α-Al2O3 in R-3c, Ge on Al's site, charge +1 | PBEsol | distance between Ge and its 3 nearest O neighbours 1.87 Å | Ge–O stretching force constant for the 3 nearest O neighbors 10.6 eV/Å² | Ge–O distance (4th to 6th nearest O atoms) 1.97 Å | bond-stretching force constant k between Ge and its 4th through 6th closest O atoms 4.2 eV/Å²